Within r2SCAN+rVV10, orthorhombic Al2TaNbO8 (Immm) (remark: doubtful: it includes the strain energy of another functional's geometry) is found to have a formation enthalpy of -3.13 eV/atom.

trigonal TiPt2Se6 (P-3m1) was studied in PBE+D3(BJ), where its formation enthalpy equals -0.61 eV/atom.

CaCo2Ge2 (I4/mmm) was studied in PBE, where its formation enthalpy equals -0.45 eV/atom.

Within PBE, orthorhombic FeAsCl (Pmn2_1) (remark: doubtful: it includes the strain energy of another functional's geometry) is found to have a formation enthalpy of -0.24 eV/atom.

Within PBEsol, trigonal PbRuPAs (P3m1) is found to have a formation enthalpy of 0.11 eV/atom.

tetragonal SiGe (I-4m2) was studied in PBEsol, where its formation enthalpy equals 0.22 eV/atom.

tetragonal K3ScF2Cl4 (I4/mmm) was studied in PET-MAD-S 1.6 (machine-learned potential), where its formation enthalpy equals -2.63 eV/atom.

Within PBEsol, Co4NiGe (P-6m2) is found to have a formation enthalpy of 0.01 eV/atom.

tetragonal BaSrRu2O6 (P4/mmm) was studied in PBEsol (remark: doubtful: it includes the strain energy of another functional's geometry), where its formation enthalpy equals -1.85 eV/atom.

tetragonal TiWO5 (I4mm) was studied in PBE, where its formation enthalpy equals -2.41 eV/atom.

tetragonal CaCdMnO4 (I4mm) was studied in PBEsol, where its formation enthalpy equals -1.94 eV/atom.

trigonal SnTiSSe3 (P3m1) was studied in PET-MAD-S 1.6+D3(BJ) (machine-learned potential), where its formation enthalpy equals -0.90 eV/atom.

orthorhombic RbYOSe (Pmm2) was studied in r2SCAN, where its formation enthalpy equals -2.19 eV/atom.

monoclinic PtRu3SiGe3 (Pm) was studied in PBEsol (remark: doubtful: it includes the strain energy of another functional's geometry), where its formation enthalpy equals -0.40 eV/atom.

trigonal HfTa2N3 (P-3m1) was studied in r2SCAN, where its formation enthalpy equals -1.32 eV/atom.

Fe3Sn (P63/mmc) (spins ferromagnetic) was studied in PBEsol, where its formation enthalpy equals 0.02 eV/atom.